Calculated properties

We ran r²SCAN on the N<sub>O</sub> defect (site 2 of 2) in monoclinic rhenium dioxide trifluoride (space group P2<sub>1</sub>/c) (substitution level 1/16) (remark: doubtful: it includes the strain energy of another functional's geometry) and found that its substitution energy is 4.5 eV.

When the Zr<sub>Y</sub> defect in B2 YIn (substitution level 1/16) is calculated with MACE-MPA-0 (machine-learned potential), the substitution energy is 0.9 eV.

We ran r²SCAN on In substituting for Mg (12-fold site) in Mg2Rh (space group P-62m) (1 in 18) and found that its substitution energy is -0.2 eV.

When the Ga<sub>Cd</sub> defect in tetragonal MgCdHg<sub>2</sub>Te<sub>4</sub> (space group P-42m) (substitution level 1/4) is calculated with GGA-PBEsol, the substitution energy is 0.8 eV.

We ran r²SCAN+D3(BJ) on the Cd<sub>Al</sub> defect in orthorhombic CuAlSTe (space group I2<sub>1</sub>2<sub>1</sub>2<sub>1</sub>) (substitution level 1/8) (remark: doubtful: it includes the strain energy of another functional's geometry) and found that its substitution energy is 1.1 eV.

When the Te<sub>P</sub> defect (site 3 of 7) in rhombohedral Ga<sub>6</sub>Al<sub>2</sub>NP<sub>7</sub> (space group R3m) (substitution level 1/21) is calculated with GGA-PBEsol (remark: doubtful: it relaxed to a cell whose proportions differ from the given one's by over 8%), the substitution energy is 1.1 eV.

We ran r²SCAN+SOC on the Cd<sub>Pd</sub> defect (site 1 of 2) in tetragonal MgPd<sub>2</sub>Cu (space group I4/mmm) (substitution level 1/16) (remark: doubtful: it includes the strain energy of another functional's geometry) and found that its substitution energy is 0.9 eV.

We ran N12 on Na substituting for Ca in CaAgCu4 (space group F-43m) (1 in 4) and found that its substitution energy is 1.2 eV.